Calculated properties

According to TASK, trigonal Li2TeF6 (P-31m, trigonal) has a theoretical lowest direct bandgap of 5.519 eV.
According to HSE06, CsLaTi2O6 (C2/m) has a theoretical lowest direct bandgap of 5.103 eV.
At the WC level, tetragonal ordered Mg0.5Zn0.5Se (P-4m2, tetragonal) (+2.25% (001) biaxial strain) shows a theoretical lowest direct bandgap of 1.524 eV.
According to PBEsol+D3(BJ), rhombohedral magnesium selenide (R3m, rhombohedral) has a theoretical lowest direct bandgap of 2.676 eV. As measured, MgSe (zinc blende, F-43m) has a band gap of 4.05 eV (300 K).